DFT results

When an O vacancy with added N near the interface of HfO2/SiO2 on Si0.75Ge0.25(001) strained to Si (0.1 Å deep in amorphous SiO₂, taking interface 1, its contact with the top (001) face of Si₀.₇₅Ge₀.₂₅, as the origin) is calculated with r2SCAN meta-GGA (remark: one site in one model; the same calculation in HSE06 missed its lab check), the E(0/-1) − EV, with EV of Si₀.₇₅Ge₀.₂₅ is 0.10 eV.